ZrN in Fm-3m, Pd on N's site
functional: RPBE on r²SCAN geometries
remark: not checked against measurements
dissolution energy of Pd with bulk Pd and N₂ as reference states: 5.26 eV

NiSi₂ in Fm3̄m, beryllium incorporated on the silicon sublattice (Be_Si), rich limits set by the pure elements or spontaneous vacancies, ignoring other compounds
functional: optB86b-vdW on r²SCAN geometries
remark: not checked against measurements
solution energy of Be under Ni-rich conditions, relative to bulk Be: -1.01 eV
solution energy of Be under Si-rich conditions, relative to bulk Be: -0.52 eV